First-principles data

BLYP predicts that Ti2NbNi [Cmmm] has a density of states N(E) averaged over approximately E_F ± 0.4 eV of 1.193 states/eV per atom.
r2SCAN meta-GGA predicts that ZnZr3O [Pm-3m] has a density of states N(E) averaged over approximately E_F ± 0.4 eV of 0.899 states/eV per atom and a highest zone-center phonon frequency of the computed cell of 510.4 cm⁻¹.
DFT (PBEsol) predicts that Sn3Sb2Se6 [P-31m] has a density of states N(E) averaged over approximately E_F ± 0.4 eV of 0.183 states/eV per atom, a Hill-averaged shear modulus G_H of 18.51 GPa, an E_Hill of 48.46 GPa, a single-crystal elastic constant C11 of 53.81 GPa, a single-crystal elastic constant C12 of 28.76 GPa and a single-crystal elastic constant C13 of 35.67 GPa.
r2SCAN meta-GGA gives TiRu2Al [No. 166] (constrained to the MnRu2Al lattice) a density of states N(E) averaged over approximately E_F ± 0.4 eV of 0.754 states/eV per atom and a highest zone-center phonon frequency of the computed cell of 363.3 cm⁻¹.
DFT-LDA gives Sn3Pb3Si4Ge2 [Cm] a density of states N(E) averaged over approximately E_F ± 0.4 eV of 0.052 states/eV per atom, a Hill-averaged shear modulus G_H of 36.63 GPa, an E_Hill of 90.57 GPa, a highest zone-center phonon frequency of the computed cell of 381.0 cm⁻¹, a Poisson's ratio ν_H in the Hill approximation of 0.236 and a v_L (polycrystal) of 4.091 km/s.
r2SCAN+SOC predicts that BaZnIn [C2/m] has a density of states N(E) averaged over approximately E_F ± 0.4 eV of 0.634 states/eV per atom.
DFT-LDA predicts that C3Si5Ge8 [R3m] has a density of states N(E) averaged over approximately E_F ± 0.4 eV of 0.072 states/eV per atom.
DFT-LDA predicts that Nb3VAu4 [I4/mmm] has a density of states N(E) averaged over approximately E_F ± 0.4 eV of 1.013 states/eV per atom, a spin polarisation of the electronic states near the Fermi level of 1.18 % and a maximum local spin moment of 0.224 μB.
r2SCAN-L gives IrGe [Pnma] a density of states N(E) averaged over approximately E_F ± 0.4 eV of 0.507 states/eV per atom.
HSE06 hybrid DFT gives Nb11Os [No. 71] a density of states N(E) averaged over approximately E_F ± 0.4 eV of 0.896 states/eV per atom.
r2SCAN meta-GGA gives La4NiPt3Si4 [C2] a density of states N(E) averaged over approximately E_F ± 0.4 eV of 0.637 states/eV per atom, a highest zone-center phonon frequency of the computed cell of 324.6 cm⁻¹ and an excess enthalpy over a mechanical mixture of I41md LaNiSi and I41md LaPtSi of -0.135 meV atom⁻¹.
HISS gives Mg6Cu2AuBi3 [Immm] (remark: doubtful) a density of states N(E) averaged over approximately E_F ± 0.4 eV of 0.298 states/eV per atom.
DFT-LDA predicts that TaMo2WN4 [Amm2] has a density of states N(E) averaged over approximately E_F ± 0.4 eV of 0.432 states/eV per atom.
LDA (VWN) predicts that 1T-NbTe2 [P-3m1] has a density of states N(E) averaged over approximately E_F ± 0.4 eV of 0.623 states/eV per atom.
r2SCAN meta-GGA gives ScPdAgZn [No. 44] a density of states N(E) averaged over approximately E_F ± 0.4 eV of 0.519 states/eV per atom.
HSE06 hybrid DFT gives HgPd2Cu3 [No. 164] a density of states N(E) averaged over approximately E_F ± 0.4 eV of 0.263 states/eV per atom and a highest zone-center phonon frequency of the computed cell of 196.2 cm⁻¹.
HSE06 hybrid DFT predicts that SrNiSi [P4/nmm] has a density of states N(E) averaged over approximately E_F ± 0.4 eV of 0.510 states/eV per atom and a highest zone-center phonon frequency of the computed cell of 353.1 cm⁻¹.
r2SCAN meta-GGA gives La2Rh2Au [P2/m] a density of states N(E) averaged over approximately E_F ± 0.4 eV of 0.613 states/eV per atom.
vdW-DF2 gives ScGe [P21/m] a density of states N(E) averaged over approximately E_F ± 0.4 eV of 0.597 states/eV per atom.
r2SCAN meta-GGA gives AlGa3N2AsSb [No. 25] a density of states N(E) averaged over approximately E_F ± 0.4 eV of 0.161 states/eV per atom and a highest zone-center phonon frequency of the computed cell of 498.7 cm⁻¹.
DFT (PBEsol) gives Sr6Mg3Zn2Cu [No. 65] a density of states N(E) averaged over approximately E_F ± 0.4 eV of 0.787 states/eV per atom, a highest zone-center phonon frequency of the computed cell of 167.9 cm⁻¹ and an excess enthalpy over a mechanical mixture of P4/mmm Sr2MgZn and P4/mmm Sr2MgCu of 2.582 meV atom⁻¹.
DFT (PBEsol) predicts that Y4Co4Si3Ge [No. 107] has a density of states N(E) averaged over approximately E_F ± 0.4 eV of 0.881 states/eV per atom, a Hill-averaged shear modulus G_H of 58.53 GPa, an E_Hill of 147.7 GPa, a highest zone-center phonon frequency of the computed cell of 362.0 cm⁻¹, an excess enthalpy over a mechanical mixture of P4/nmm YCoSi and P4/nmm YCoGe of 1.295 meV atom⁻¹ and a Poisson's ratio ν_H in the Hill approximation of 0.262.
DFT (PBEsol) gives FrLiCuPo2 [No. 119] a density of states N(E) averaged over approximately E_F ± 0.4 eV of 0.465 states/eV per atom and a highest zone-center phonon frequency of the computed cell of 356.8 cm⁻¹.
DFT (PBEsol) predicts that Ag4Al [No. 87] has a density of states N(E) averaged over approximately E_F ± 0.4 eV of 0.272 states/eV per atom and a highest zone-center phonon frequency of the computed cell of 248.1 cm⁻¹.